Crystal	Symmetry	Case	Method	Result
Ga3Al4	R-3m	spin-orbit: if heavy	anisotropic Eliashberg theory in r2SCAN	superconducting temperature by anisotropic Eliashberg theory in r2SCAN, with any correction for spin-orbit coupling 3.6 K
monoclinic NaRuO2	C2/m	(001) facet	r2SCAN	surface energy 1.2 J/m2